Computed values

Crystal, Symmetry, System, Functional, Remark, Result
the product complex of the gas-phase abstraction Ru(C2H5)Cp(CO)2 + F → Ru(CH3CH)Cp(CO)2 + HF, -, doublet, r²SCAN-D4//ωB97X-D3(BJ), not checked against measurements, "H(298 K) − ΣH(free reactants, 298 K) -216.4 kJ mol⁻¹"
bilayer of H-WSeTe (Te-W-Se from the bottom) on H-WSeTe (Se-W-Te from the bottom) in AbA CbC stacking, -, "sites lettered from the bottom, anions in capitals", r²SCAN+rVV10, not checked against measurements, calculated band gap 1.5 eV
HZO, Pc, "substitutional platinum on the hafnium site (Pt_Hf), polar orthorhombic phase, Hf and Zr in alternate (001) planes, charge +1, spin 1/2, about C1 symmetry, nucleus: Hf with 7 O at 2.01 to 2.43 Å, 2.43 Å from the atom with the most spin", PBEsol on HSE06 geometries, hardly checked against measurements for such a metal; the isotropic part lacks core polarization, isotropic component of the ¹⁷⁷Hf hyperfine tensor -4.34 MHz; ¹⁷⁷Hf anisotropic hyperfine parameter b (A∥ = a + 2b) -0.20 MHz
"gallium zinc oxide (amorphous, 5 Ga per 1 Zn)", -, "Ga atom (bonded to 4 O; 3.76 Å from the defect) at interstitial H (charge -1; as a hydroxyl; nearest metals Ga at 2.4 Å, Ga at 2.5 Å, Ga at 2.6 Å, Ga at 2.6 Å and Ga at 2.9 Å)", DFT-r2SCAN, "not checked against measurements; a learned potential made the glass; metals trap two of the electrons; includes a lasting rearrangement of the glass; without the cell's charged background, about 0.2 eV higher per unit of positive charge; with the core hole its sign may differ", initial-state contribution to the Ga 1s binding energy shift from the average over Ga atoms in the defect-free film -0.19 eV; initial-state ΔBE(Ga 1s) vs. the same atom without the defect -0.19 eV
"plasma-free ALD of Rh onto Rh(111) from (η5-MeC5H4)Rh(η4-1,3-C6H8), O2 and CH3OH, dosed in that order", -, "doses: 10 Pa for 2 s then 100 Pa for 10 s then 100 Pa for 10 s, with 5 s purges, chd: 1,3-cyclohexadiene", a mean-field microkinetic model on RPBE//rev-vdW-DF2 (worse than guessing on published processes), "this model missed its lab check; the model has no sink for the precursor's carbon, so any that stays limits growth; etching; that may be false, as this functional puts deposition too far uphill; the outcome rests on a by-product's vapour pressure, which is very unsure; etching may be this functional's error", net areal density of Rh atoms added per cycle at 400 °C -1.5 atoms/nm²
antiferrodistortive strontium titanate, -, "substitutional osmium on the titanium site (Os_Ti), charge +2, spin 1, about C1 symmetry, nucleus: O with 1 Os at 1.87 Å, 1 Ti at 2.15 Å and 2 Sr at 2.72 to 2.73 Å, 1.87 Å from the atom with the most spin, mean of 2 alike", PBEsol on HSE06 geometries, some of the distortion may be the host's own, isotropic part of the ¹⁷O hyperfine tensor -0.78 MHz; ¹⁷O anisotropic HFCC A_aniso (A∥ = A_iso + 2A_aniso) -8.63 MHz; ¹⁷O nuclear quadrupole coupling e²Qq/h 2.52 MHz; spin-up minus spin-down electron count in the atom's Voronoi cell 0.107 electrons
rutile (titanium dioxide), -, "substitutional molybdenum on the titanium site (Mo_Ti), charge -1, spin 3/2, about D2h symmetry, nucleus: O with 3 Ti at 1.93 to 2.02 Å, 3.48 Å from the atom with the most spin, mean of 4 alike", DFT-HSE06, -, oxygen-17 hyperfine interaction tensor eigenvalue closest to zero -0.04 MHz; ¹⁷O HFC principal value Aii (second largest in magnitude) -0.05 MHz; ¹⁷O A-tensor eigenvalue of largest magnitude -0.79 MHz; core-polarization contribution to the ¹⁷O isotropic hyperfine coupling constant -0.10 MHz
"indium zinc oxide (amorphous, 5 In per 1 Zn)", -, "In atom (bonded to 5 O; 2.42 Å from the defect) at an O vacancy (charge +2; the missing O was bonded to 3 In and 1 Zn; nearest metals Zn at 1.3 Å, In at 2.3 Å, In at 2.4 Å, In at 2.9 Å and Zn at 3.2 Å)", DFT-r2SCAN, "such values missed their lab check, which had only other elements; a learned potential made the glass; includes a lasting rearrangement of the glass", ¹¹⁵In nuclear quadrupole coupling constant (C_Q) -327 MHz; asymmetry ηQ of the quadrupole coupling tensor 0.73
"HCOOH adsorbed at aminated monoclinic HfO2(001) (bridging NH2: 3.8 nm⁻², bridging OH: 3.8 nm⁻²)", -, "coverage 0.95 per nm², intact", RPBE-D3//r²SCAN+rVV10, "not checked against measurements; the surface is metastable, as it has a lower form; at best metastable, as a reacted form is lower in r2SCAN+rVV10", "adsorption energy, defined as E(adsorbate/surface) − E(surface) − E(free adsorbate) -0.67 eV"
the reaction Hf(CH3)Cp2* → HfCp2* + CH3* on Hf/N-terminated HfN(100), -, -, harmonic transition-state theory on optB88-vdW//rev-vdW-DF2, the same calculation in rev-vdW-DF2 missed its lab check on barriers; the saddle has no imaginary mode on a rigid slab, log10(kf/s⁻¹) at 200 °C 8.8; log10(kf/s⁻¹) at 300 °C 9.5; log10(kf/s⁻¹) at 400 °C 10.0; log10 of the backward rate constant in site⁻¹ s⁻¹ at 300 °C and unit coverages 5.5
amorphous In-Ga-Zn-O (In:Ga:Zn = 4:1:1), -, "O atom (bonded to 4 In; 3.19 Å from the defect) at interstitial H (charge +1; as a hydroxyl; nearest metals In at 2.5 Å, Zn at 2.5 Å, In at 2.6 Å, In at 2.8 Å and In at 3.0 Å)", HSE06 on r²SCAN geometries, "such values missed their lab check; a learned potential made the glass; the sign means little, as η is near 1", C_Q(¹⁷O) -1.91 MHz
gas-phase oxygen transfer Cu(acac) + N2O → CuO(acac) + N2, -, acac: acetylacetonate, PBE0-D3(BJ)//ωB97X-D3(BJ), the same calculation in ωB97M-V missed its lab check on activation energies; a far lower saddle may exist, "enthalpy of the activated complex at 298 K relative to the separated-reactant asymptote (triplet route, elementary step 1 of 2) 101.3 kJ mol⁻¹"
orthorhombic antimony selenide, -, "substitutional tin on the selenium site (Sn_Se), on the 4c site with 3 Sb neighbours at a mean 2.87 Å", G0W0@r²SCAN + r²SCAN+rVV10 relaxation energies, not converged with the cell's size; not checked against measurements, ε(4+/2+) − Ev 0.54 eV
abstraction SiH(CH3)3(g) + F(g) → Si(CH3)3(g) + HF(g), -, -, ωB97X-D3(BJ), -, ΔS of reaction at 1 bar and 298 K 20.9 J/(mol K); ΔZPE_rxn 0.1 kJ mol⁻¹
bond scission in cyclo[CH(SiH3)CHCHCHCH]* giving (Cp)* and SiH3* on the Si-terminated (210) facet of HfSi (cell edges b < c < a), -, -, rev-vdW-DF2, -, transition-state Si–C bond length for the bond being broken 2.76 Å; TS imaginary mode frequency with a frozen slab (absolute value) 122 cm^-1; net Bader charge of the adsorbate at the transition state -0.84 e; ZPE correction to the forward barrier -0.05 eV
cubic Mo-Al compound Mo3Al, Pm-3n, diffusion of interstitial carbon, PBEsol on rescaled r²SCAN geometries, not checked against measurements, migration energy for three-dimensional diffusion excluding zero-point energy 0.61 eV; ZPE-corrected 3D migration barrier (ZPE from r2SCAN) 0.58 eV